Calculated properties

r2SCAN ΔSCF on r2SCAN+rVV10 geometries predicts that a surface Al atom (bonded to 4 O, and to F of the adsorbate; 1.4 Å below the adsorbate-free surface's top heavy atom) beside reacted MoF6 (split into F5MoO (with O from the slab, with no bond to the surface) and F (on Al)) on amorphous Al₂O₃ surface with OH at an areal density of 7.2 nm⁻² (areal coverage of 0.90 per square nanometer) (remark: its lab check passed, but had no case like this; one small patch, and a learned potential made the glass; the surface is metastable, as it has a lower form; includes a rearrangement of the slab; other products may be lower) has a binding energy offset of the aluminum 2p3/2 photoemission peak from the substrate's own peak of 0.37 eV, an Al 2p3/2 XPS shift due to initial-state effects, measured from the substrate's own peak of -0.11 eV and a relaxation contribution to the Al 2p3/2 chemical shift with respect to the substrate peak of 0.48 eV.